{"formula": "NbTiCsO5", "sg": "C2/m, monoclinic", "xc": "r2SCAN meta-GGA", "K0 [GPa]": 75}
{"formula": "CoLuH4", "sg": "Cmcm, orthorhombic", "xc": "r2SCAN meta-GGA", "K0 [GPa]": 92}
{"formula": "K3BAs2", "sg": "Immm", "xc": "r2SCAN meta-GGA", "K0 [GPa]": 18}
{"formula": "VS", "sg": "P63/mmc, hexagonal", "xc": "DFT (PBE)", "K0 [GPa]": 167}
{"formula": "YIG (Fe5Y3O12)", "xc": "r2SCAN+U", "K0 [GPa]": 165, "expt.": "bulk modulus 163.1 GPa (garnet, single crystal, 298 K, from single-crystal stiffnesses)"}
{"formula": "V2RuB2", "sg": "P4/mbm", "xc": "r2SCAN meta-GGA", "K0 [GPa]": 295}
{"formula": "CsTlCd2Br6", "sg": "P1", "case": "no spin", "xc": "r2SCAN meta-GGA", "K0 [GPa]": 12}
{"formula": "GaNi2Li", "sg": "I4/mmm, tetragonal", "xc": "DFT (PBE)", "K0 [GPa]": 122}